Crystal	Space group	Case	Functional	Remark	Result
TiCuAl	Amm2	neutral titanium vacancy (VTi) (next to 5 Al, 7 Cu and 4 Ti), 36 atoms per supercell	PBEsol	-	DOS near EF (about ±0.4 eV) 0.844 states/eV per atom; spin polarization ratio near the Fermi energy -2.88 %; M_tot per cell 7.412 μB; largest on-site spin moment 0.838 μB
Rb4RhO4	C2/m	-	PBEsol	-	largest on-site spin moment 1.538 μB; median ħω of optical transitions 5.183 eV
ordered IrBiTe0.5S0.5	P2_1	-	r2SCAN	-	formation energy -0.27 eV per atom
LaPdAgSn2	P4/nmm	-	r2SCAN	-	formation energy -0.70 eV per atom
Fe3GaAl (10-11) surface	R-3m	12.5 Å thick	PET-OMat-S (machine-learned potential)	-	surface energy σ 1.73 J m⁻²
Pd3Ag4	Immm	-	PET-MAD-S 1.6 (machine-learned potential)	-	formation energy -0.04 eV per atom
ZrPtSe2Te2	P3m1	iodine-for-selenium substitution (ISe) (next to 3 Zr), 1 out of 8	r2SCAN+D3(BJ)	-	DOS near EF (about ±0.4 eV) 0.270 states/eV per atom
Sc3IrO (10-10) surface	R-3c	5.3 Å thick	r2SCAN+D3(BJ)-ATM	doubtful: it includes the strain energy of another functional's geometry	surface energy σ 1.62 J m⁻²
ZrPtPd2	Cmcm	-	PBEsol	-	bulk elastic modulus 212 GPa
SrCo4Ge6 (001) surface	I-42m	12.8 Å thick	PBEsol	-	workfunction 4.18 eV
Lu2SiO5	P21/c	H substituting for O (site 2 of 5), 1 in 20	r2SCAN	-	energy of substitution 6.90 eV
V7Co (100) surface	I4/mmm	8.2 Å thick	HSE12s	-	workfunction 4.78 eV
EuIrAl4Si2	P4/mmm	-	HISS	-	DOS near EF (about ±0.4 eV) 0.189 states/eV per atom; spin polarization ratio near the Fermi energy 5.45 %; largest on-site spin moment 6.949 μB
Ba2AuCu3As4	P-4m2	neutral antisite gold on the copper sublattice (AuCu) (4-fold site), 40 atoms per supercell	r2SCAN+SOC	-	DOS near EF (about ±0.4 eV) 0.370 states/eV per atom
ScMnSi	P4/nmm	-	HSE06	-	theoretical bandgap energy 0.00 eV
Mn2ZrWO8	Cmmm	-	PBEsol	not the ground state	formation energy -2.24 eV per atom